{"compound": "monoclinic HfO2", "space_group": "P21/c", "system": "Lu_Hf-C_O associate", "method": "r²SCAN", "complex binding energy for C_O•••• + Lu_Hf′ ⇌ (C_O–Lu_Hf)••• (isolated defects minus complex) [eV]": 1.08, "complex binding energy for C_O••• + Lu_Hf′ ⇌ (C_O–Lu_Hf)•• (isolated defects minus complex) [eV]": 1.04, "complex binding energy for C_O• + Lu_Hf′ ⇌ (C_O–Lu_Hf)× (isolated defects minus complex) [eV]": 0.51, "complex binding energy for C_O′′ + Lu_Hf′ ⇌ (C_O–Lu_Hf)′′′ (isolated defects minus complex) [eV]": -0.85}
{"compound": "m-ZrO2", "system": "V_Zr-Ta_Zr associate", "method": "r²SCAN", "remark": "the host may rearrange around Ta_Zr–v_Zr(0); the host may rearrange around v_Zr(-1); v_Zr can rearrange into a lower defect", "complex binding energy for Ta_Zr• + V_Zr′ ⇌ (Ta_Zr–V_Zr)× (isolated defects minus complex) [eV]": 0.41}